Calculated properties

Crystal, Symmetry, Case, Theory, ¹³C isotropic hyperfine parameter a_iso [MHz], Anisotropic ¹³C HFC A_aniso (A∥ = A_iso + 2A_aniso) [MHz], N↑ − N↓ in the atom's Voronoi cell [electrons]
C, Fd-3m, "Al on C's site next to interstitial C, charge -2, spin 1/2, about Cs symmetry, nucleus: C with 4 C at 1.39 to 1.55 Å, 1.39 Å from the atom with the most spin", DD-PBE0 on HSE06 geometries, -21.6, -1.68, 0.005
3C-SiC, F-43m, "W on Si's site, 3C polytype, charge 0, spin 1, about Td symmetry, nucleus: C with 3 Si at 1.87 Å and 1 W at 2.03 Å, 2.03 Å from the atom with the most spin, mean of 4 alike", DD-PBE0 on HSE06 geometries, -13.0, -0.14, 0.052